Simulation summary

GdSnTe (space group P4/nmm, #129); DFT-HSE06; calculated bandgap 0.00 eV